Simulation summary

a collision-limit estimate on r²SCAN-D4//PBE0-D3(BJ) gives the gas-phase reaction CoCl2(NMe3) → CoCl2 + NMe3 (remark: not checked against measurements) a log10 of an upper bound on the high-pressure rate constant in s⁻¹ at 200 °C of 3.5, a log10 of an upper bound on the high-pressure rate constant in s⁻¹ at 300 °C of 5.9 and a log10 of an upper bound on the high-pressure rate constant in s⁻¹ at 400 °C of 7.5.

r²SCAN-D4//ωB97X-D3(BJ) gives the gas-phase dissociative electron attachment e⁻ + SnMe3(CH2SiMe3) → SnMe3 + CH2SiMe3⁻ (remark: not checked against measurements) a 0 K thermochemical threshold energy of 2.04 eV.

a collision-limit estimate on PBE0-D3(BJ) gives the gas-phase reaction Ti(OMe)4(NHMe2) → Ti(OMe)4 + HNMe2 (remark: not checked against measurements; at the collision or kT/h limit) a log10 of an upper bound on the high-pressure rate constant in s⁻¹ at 200 °C of 13.0 and a log10 of an upper bound on the high-pressure rate constant in s⁻¹ at 300 °C of 13.1.

DFT (PBEsol) gives dual cation-doped m-HfO2 (P21/c) with Y on 6.25% and Gd on 6.25% of cation sites and charge-compensating vacancies on 3.12% of O sites (stress-free, one quasi-random Hf28Y2Gd2O62 cell) (remark: not checked against measurements; 4f levels left out) a calculated band gap (counting any defect levels) of 3.71 eV.

r²SCAN+rVV10 predicts that the band of the Ge-Si stretch of SiH3 bonded to Ge (mixed with the motion of the slab's own bonds; one mode per cell) at the reacting site after the step SiH4(g) → SiH3* + H* (at neighbouring atoms of two dimers in one row (bare Ge and bare Ge)) on clean, 2×1-reconstructed (001) face of silicon (2.4 nm² cell) (remark: not checked against measurements; this method's intensities are noisy on Si and Ge, and weak ones by twofold or more; the product may have lower forms) has an IR band intensity per simulation cell (electric field along the surface normal) of 0.0 km/mol.

r²SCAN-D4/SMD//B3LYP-D4 gives the aqueous reaction H2O + Ge(GeH3)(OGeH3)3 → GeH4 + Ge(OH)(OGeH3)3 (undissociated molecules at 1 mol/L in pure water, no explicit solvent) (remark: checked against only a few measurements) a Gibbs free energy of reaction at 25 °C of -12.7 kJ/mol.

transition-state theory on r²SCAN+rVV10 predicts that the reaction [C5H7O2]* + Mo(C6H6)2 → [C5H7O2]Mo(C6H6)* + C6H6 at a full inhibitor layer of acetylacetone (enol) (bound by Hacac + OH* → C5H7O2* + H2O; 3.6 per nm²), less one molecule per cell, on amorphous Al2O3 with 7.2 OH per nm² (1.11 nm² cell, gas at 10 Pa) (remark: not checked against measurements; one patch of a glass that a learned potential made; the slab has a lower form; with estimated vibrations) has an Arrhenius-form activation energy for release of the gaseous product from the surface at 250 °C of 0.35 eV, a base-10 logarithm of the Arrhenius A factor for release of the gaseous product from the surface, in s⁻¹, at 250 °C of 15.4 and a log10 k in s⁻¹ for the product desorption step at 250 °C of 12.1.

r²SCAN+rVV10 predicts that the reaction Hf(NMe2)4 → C8H23HfN4* + H* (by C-H scission, on the surface's metal atoms; Hf(NMe2)4 = tetrakis(dimethylamido)hafnium) on O-precovered W(110) (θ = 0.5 ML, threefold hollows, 2×1 structure) (1.13 nm² cell) (remark: not checked against measurements) has an energy change of reaction from isolated reactants to adsorbed products of -2.67 eV.

DFT (r2SCAN) predicts that orthorhombic LuPdGa [Pnma, #62] (r2SCAN structure, axes b < a < c) has a ballistic conductance per unit area across the (001) plane of 0.398 ×10¹⁵ S/m², a ballistic conductance per unit area across the (100) plane of 0.599 ×10¹⁵ S/m², a ballistic conductance per unit area across the (010) plane of 0.563 ×10¹⁵ S/m², a ballistic conductance per unit area across the (110) plane of 0.610 ×10¹⁵ S/m², a ballistic conductance per unit area across the (101) plane of 0.548 ×10¹⁵ S/m² and a ballistic conductance per unit area across the (011) plane of 0.529 ×10¹⁵ S/m².

PBE0-D3(BJ)//ωB97X-D3(BJ) predicts that the gas-phase electron–CF3CH2OH collision process yielding the CF2CH2OH⁺ fragment ion, a neutral F atom and 2 free electrons (parent molecule: 2,2,2-trifluoroethanol) has a 0 K thermochemical threshold energy of 13.13 eV.

transition-state theory on r²SCAN+rVV10 predicts that the reaction HfCp(NMe2)3 → Hf(C5H5)(NMe2)2* + NMe2* (HfCp(NMe2)3 = (cyclopentadienyl)tris(dimethylamido)hafnium) on bare Cu(111) (0.88 nm² cell, gas at 10 Pa) (remark: this method missed its lab check on sticking probabilities; crowded by its periodic images) has a log10(A / s⁻¹) for the reaction from the adsorbed state at 250 °C of 12.0 and a decadic logarithm of the rate coefficient in s⁻¹ for reaction out of the adsorbed state at 250 °C of 6.2.

PBEsol + Kubo-Greenwood gives randomly placed interstitial O atoms in Ni2Si [Pnma] (6.2 per 100 lattice sites, atoms at rest, averaged over directions) (remark: not checked against measurements) a residual resistivity ρ_0 of 127 micro-ohm cm and a specific residual resistivity of the defects ρ_0/c of 20 μΩ cm per % of sites.

PBEsol on HSE06 geometries gives a fluorine–aluminum defect pair (FO–AlHf) in monoclinic hafnia (charge +1, spin 1/2, on the O site with 3 Hf at a mean 2.08 Å, about C1 symmetry, nucleus: Hf with 7 O at 2.02 to 2.28 Å, 2.12 Å from the atom with the most spin) (remark: a lower, rearranged state exists; the isotropic part lacks core polarization) a ¹⁷⁷Hf Fermi contact hyperfine interaction of -16.0 MHz and a ¹⁷⁷Hf anisotropic hyperfine parameter b (A∥ = a + 2b) of -0.79 MHz.

HSE06 on r²SCAN geometries gives a Ga atom (with a share of the trapped electrons; neighbours O at 1.90, 1.91 and 2.06 Å; nearest metal Zn at 2.42 Å; 3.3 Å from the defect) at interstitial H (charge -1; as a hydroxyl; nearest metals Ga at 2.5 Å, Ga at 2.7 Å, In at 2.7 Å, Ga at 3.3 Å and Zn at 3.3 Å) in underdense amorphous InGaZnO4 of density 5.24 g/cm³ (remark: such values missed their lab check; a learned potential made the glass; metals trap two of the electrons, and in HSE06 such forms are almost never as stable as charge +1; includes a lasting rearrangement of the glass) a ⁷¹Ga quadrupolar coupling constant C_Q of -36.4 MHz and an electric field gradient asymmetry parameter of 0.51.

ωB97M-V//ωB97X-D3(BJ) gives gaseous IrH2F2 (name: difluorodihydridoiridium) a ground-state 2S + 1 value of 2.

optB88-vdW//rev-vdW-DF2 gives AlClI adsorbed on an aluminum-terminated γ-TiAl(110) slab (remark: the same calculation in rev-vdW-DF2 missed its lab check) a formation energy relative to Al(s), HCl(g), HI(g) and H2(g) of -3.73 eV.

BEEF-vdW on rescaled rev-vdW-DF2 geometries gives P in place of one Si atom 0.5 Å below the Si-terminated tetragonal WSi2(112) surface (remark: the same calculation in rev-vdW-DF2 missed its lab check on pure metals) a substitution energy of P for Si (P referenced to gas-phase PH3 minus 3/2 H2, Si to solid Si) of -0.61 eV and a segregation energy relative to the equivalent site 4.4 Å below the surface (negative if this site is favored) of -0.53 eV.

r²SCAN-D4//ωB97X-D3(BJ) predicts that the reaction SiCl2(NH2)2(g) + e⁻ → SiCl(NH2)2⁺(g) + Cl⁻(g) + e⁻ (remark: not checked against measurements) has a 0 K thermochemical threshold energy of 7.53 eV.

PBEsol on r²SCAN geometries gives 1/2[1-10](110) slip in cubic tantalum monocarbide [Fm-3m, #225] (under 2% compressive biaxial strain in the plane) (remark: not checked against measurements) an unstable stacking fault energy γ_usf with relaxation only normal to the slip plane of 1814 mJ/m².

DFT (PBEsol) gives (Ca, Zr)-codoped w-AlN with Ca on 16.7% and Zr on 16.7% of cation sites ((0001) film at -2% biaxial strain, one quasi-random Al32Ca8Zr8N48 cell) (remark: the same calculation in HSE06 missed its lab check) a calculated band gap (counting any defect levels) of 1.62 eV.

r²SCAN+rVV10//rev-vdW-DF2 predicts that the surface step Al(Me-amd)(C2H5)* → Al(C2H5)* + Me-amd* on the Al/Rh-terminated RhAl(110) surface (Me-amd: N,N'-dimethylacetamidinate) (remark: this method puts whole depositions too far uphill) has a ΔE_rxn (species adsorbed separately) of 0.10 eV.

DFT (r2SCAN) predicts that an O atom (bonded to 4 In; 3.40 Å from the defect) at interstitial H (charge +1; as a hydroxyl; nearest metals Zn at 2.5 Å, Zn at 2.5 Å, In at 2.7 Å, In at 2.9 Å and Zn at 3.1 Å) in amorphous In-Zn oxide (In:Zn = 1:2) (remark: such values missed their lab check; a learned potential made the glass; includes a lasting rearrangement of the glass; the sign means little, as η is near 1) has a ¹⁷O quadrupolar coupling constant C_Q of -1.95 MHz and an electric field gradient asymmetry parameter of 0.90.

DD-r²SCAN predicts that F on O's site next to interstitial H in α-quartz GeO2 [P3121] (in its lowest form at each charge) (remark: the pair may not be bound; not checked against measurements) has a ΔV_rel (q = +2, E_F = E_V) of -4.4 Å^3, a relaxation volume of the defect with charge +2, electron chemical potential at the CBM of 10.7 Å^3, a sensitivity of the defect formation energy to biaxial tensile strain in the (001) plane, charge state +2, electron chemical potential at the VBM of 26 meV/%, a minimum ∂E_form/∂ε over orientations, uniaxial tension along [100] with lateral relaxation, charge state +2, Fermi level at E_v of -28 meV/% and a maximum strain derivative of the defect formation energy over orientations, uniaxial tension along [100], charge state +2, Fermi level at the VBM of 42 meV/%.

r²SCAN+rVV10 gives vacancy-compensated Y-doped Pca2₁ HfO2 (Y on 6.25% of cation sites, vacancies on 1.56% of O sites) with the dopants filling adjacent cation planes normal to b in turn (stress-free, Hf30Y2O63 cell, uniform polarization reversal through the tetragonal structure) (remark: this method missed its lab check; real films switch at far lower fields) an E_c,int from the path's maximum slope, forward direction of 16.0 MV/cm and an intrinsic E_c from the steepest slope of the path (backward) of 13.0 MV/cm.

B2GP-PLYP-D3(BJ)//ωB97X-D3(BJ) gives gaseous BMe (name: methylboron) a first vertical ionization energy of 8.67 eV and an adiabatic ionisation energy of 8.61 eV.

RPBE//rev-vdW-DF2 gives the reaction Ni(CO)4* → Ni(CO)3* + CO* on Al/Ni-terminated NiAl(110) precovered with 3.2 CH3 per nm² (0.94 nm² cell) (remark: it may split as it lands) an activation energy (E_a) relative to the adsorbed reactant state of 0.02 eV.

DFT (r2SCAN) gives Cu3Au-type VIr3 (remark: not checked against measurements) a square of the Drude plasma energy, (ħω_p)² of 31.3 eV².

HSE06-D3(BJ) on r²SCAN+rVV10 geometries predicts that an antiparallel bilayer of GaS on H-MoTe2 in AbA CbbC stacking (sites lettered from the bottom, anions in capitals, strained to a common lattice) (remark: not checked against measurements) has an electrostatic potential of the top vacuum region relative to the bottom one of 42.9 mV.

r²SCAN with semicore states predicts that an O atom (bonded to 2 In and 1 Ga at 1.93 to 2.16 Å) in a-InGaZnO (In:Ga:Zn = 4:2:3) (defect-free, quenched sample 6) (remark: such values missed their lab check; a learned potential made the glass) has a ¹⁷O quadrupolar coupling constant C_Q of 4.27 MHz.

transition-state theory on CCSD(T)//PBE0-D3(BJ) gives the gas-phase reaction WO2HF → WO2 + HF (remark: not checked against measurements; the saddle lies below the separated products) a log10 of the first-order rate coefficient at the high-pressure limit, in s⁻¹, at 200 °C of -21.8, a log10 of the first-order rate coefficient at the high-pressure limit, in s⁻¹, at 300 °C of -15.3 and a log10 of the first-order rate coefficient at the high-pressure limit, in s⁻¹, at 400 °C of -11.0.

LAK ΔSCF on r²SCAN geometries gives an O atom (neighbours Ga at 1.84 Å (which has 4 O), Ga at 1.92 Å (4 O), Zn at 1.97 Å (4 O), Zn at 2.42 Å (5 O)) in amorphous GaZnO_x (Ga/Zn = 1/2) (defect-free, quenched sample 1) (remark: not checked against measurements; a learned potential made the glass) an O 1s BE shift vs. mean O BE of the defect-free film of 0.35 eV.

scalar-relativistic MP2 predicts that an isolated system of one neutral neon atom and one neutral cesium atom (lowest electronic state found, relative to the separate atoms) (remark: not checked against measurements) has a potential energy of interaction with the atoms 1.2 Å apart of 42.74 eV, a potential energy of interaction with the atoms 1.3 Å apart of 30.04 eV, a potential energy of interaction with the atoms 1.4 Å apart of 21.55 eV, a potential energy of interaction with the atoms 1.5 Å apart of 15.59 eV, a potential energy of interaction with the atoms 1.6 Å apart of 11.26 eV and a potential energy of interaction with the atoms 1.8 Å apart of 5.759 eV.